DFT results

Within GFN1-xTB (tight binding), GeSi11 [Cm, monoclinic] (-0.8% (001) biaxial strain) is found to have a calculated band gap of 0.35 eV.
Within DFT-LDA, hexagonal BN is found to have a calculated band gap of 3.12 eV. Experiment gives BN (P63/mmc) a band gap of 5.8 eV (hexagonal, 298 K).
Rb5Cl3Br2 [Immm, orthorhombic] (+1% (001) biaxial strain) was studied in TPSS, where its calculated band gap equals 5.03 eV.
A freestanding sheet of Sn2Zr2SSe7 (uniaxial ΔL/L_0 = -1.2% along the in-plane direction orthogonal to a shortest lattice vector) was studied in DFT (PBEsol), where its calculated band gap equals 0.00 eV.
Within B3LYP, rock-salt YN [Fm-3m] is found to have a calculated band gap of 1.64 eV. Measurements on YN (Fm-3m) find a band gap of 1.5 eV.
Nb2TaCaO6 [Amm2, orthorhombic] (at the lattice parameters of SrTaNb2O6) was studied in DFT (PBE), where its calculated band gap equals 0.00 eV.
Within DFT-LDA, NbMo [P4/mmm, tetragonal] is found to have a calculated band gap of 0.00 eV.
Within DFT (PBEsol), Ti4HfN5 [R-3m, rhombohedral] (ε_biax = +2% in the (0001) plane, all other strains zero) is found to have a calculated band gap of 0.00 eV.
Al4P2AsSb [Pmm2, orthorhombic] (at 4 GPa) was studied in DFT (PBEsol), where its calculated band gap equals 0.32 eV.
PbZnS2 [P3m1] was studied in rev-vdW-DF2, where its calculated band gap equals 0.69 eV.
Within DFT (PBE), CeO [Fm-3m, cubic] (-1.5% (111) biaxial strain) is found to have a calculated band gap of 0.00 eV.
Within DFT (PBEsol), Ag2MnLa [P4/mmm, tetragonal] is found to have a calculated band gap of 0.00 eV.
BiVP2Br2 [P-6m2] was studied in DFT-LDA, where its calculated band gap equals 0.00 eV.
Within DFT-LDA, MnMoGe2 [P21] (+1% biaxial strain in the (001) plane) is found to have a calculated band gap of 0.00 eV.
CaFCl [P4/nmm, tetragonal] (+0.75% (001) biaxial strain) was studied in PBEsol0, where its calculated band gap equals 7.81 eV.
TiZrS3Se [P3m1, trigonal] (shear strain of +1.8% between the [1-100] and [0001] directions) was studied in hybrid DFT (HSE06), where its calculated band gap equals 0.67 eV.